Calculated properties

| Formula | Space group | System | Method | Result |
|---|---|---|---|---|
| Zr2Si | I4/mcm | - | r²SCAN | RMS Fermi velocity vF,rms 4.59 10⁵ m/s |
| La3YO6 | R-3 | - | Boltzmann equation in the hybrid HSE06 | relative weight of the Wigner coherence term in κ_lat at 300 K (BTE with the HSE06 hybrid functional) 6.16 %; κph anisotropy ratio (max/min, 300 K, HSE06-BTE) 1.14; smallest principal value of the lattice thermal conductivity tensor at 300 K (HSE06) 6.45 W/m·K; mean relative phonon linewidth at 300 K (BTE, HSE06) 2.33 %; average lattice thermal conductivity at 300 K from the Boltzmann transport equation (HSE06) 7.06 W/m·K |
| double perovskite La2ZnTiO6 | - | temperature: 300 | HSE06 | κph at 300 K along the most thermally conductive direction, from the BTE at the HSE06 level 3.52 W/m·K; Tr(κL)/3 of the isotope-pure crystal at 300 K from the phonon Boltzmann equation with HSE06 3.13 W/m·K; fractional four-phonon scattering rate Γ4/Γ_tot of heat-carrying phonons at 300 K from the HSE06 Boltzmann transport equation (BTE) 6.0 %; phonon mean free path at 50% cumulative lattice thermal conductivity at 300 K (BTE, HSE06) 32.4 nm; lattice thermal conductivity along the a axis at 300 K from the Boltzmann transport equation with HSE06 3.44 W/m·K; HSE06 phonon thermal conductivity in the b direction at 300 K from Boltzmann transport theory 2.64 W/m·K |
| Zn3Al2Te6 | R3 | - | HSE06 with spin-orbit coupling where it matters, averaged at 300 K, over all directions | avg. mh* at the HSE06 level 0.79 m_0 |
| Rh2UO6 | P42/mnm | - | r²SCAN | lattice thermal conductivity along the most conductive direction at 300 K (BTE, r2SCAN) 23.51 W/m·K |
| Li2CuSn | F-43m | (1 1 1) surface plane | r²SCAN | surface energy γ 0.7 J m-2 |
| La4Sb3S | R-3m | - | r²SCAN+rVV10 | elastic shear modulus 36 GPa; elastic modulus 90 GPa |
| Ca(OH)I | P63mc | (21-30) surface plane | r²SCAN+rVV10 | surface energy γ 0.4 J m-2 |